Calculated properties

## α-quartz SiO<sub>2</sub>(0001) with a geminal silanol density of 9.7 nm⁻², C atom (in C12H33N4Zr; bonded to 3 H and C; C-C 1.51 Å) of reacted Zr(NEtMe)4 (turned into C12H33N4Zr (with H from the slab, on O)), adsorption density 0.70 nm⁻²
HSE06 ΔSCF on r²SCAN+rVV10 geometries results
remark: its lab check passed, but had no case like this; other products may be lower
C 1s XPS binding energy referred to the vacuum level of the surface before adsorption and calibrated to a single measured peak: 290.70 eV